Within transition-state theory on r²SCAN+rVV10, the reaction O-H* + O-P(NMe2)2* → (O)2P(NMe2)* + HNMe2 (later ligand exchange; following O-H* + P(NMe2)3 → O-P(NMe2)2* + HNMe2; the grafted P is bonded to one O of the surface) on amorphous SiO2 with a surface OH density of 4.1 nm⁻² (1.45 nm² supercell) (remark: this method missed its lab check on barriers; a lower path may exist; one patch of a glass that a learned potential made) is found to have a log10 of the first-order rate constant for barrier crossing in 1/s at 100 °C of -2.6, a log10 of the first-order rate constant for barrier crossing in 1/s at 200 °C of 0.9, a log10 of the first-order rate constant for barrier crossing in 1/s at 300 °C of 3.2 and a log10 of the first-order rate constant for barrier crossing in 1/s at 400 °C of 4.8.